HfO₂(001) (monoclinic, hydroxylated, bridging OH at 7.6 nm⁻²), surface Hf atom (bonded to 6 O, and to O of the adsorbate; 1.1 Å below the adsorbate-free surface's top heavy atom) beside intact adsorbed H2O, θ = 0.95 nm⁻² by PBEsol ΔSCF on r2SCAN+rVV10 geometries (remark: its lab check passed, but had no case like this; its calibration, in a metal, may not carry over; less sure for a transition metal in a compound) => Hf 4f7/2 BE (vs. E_vac of the adsorbate-free surface, one-point calibration to experiment) 21.11 eV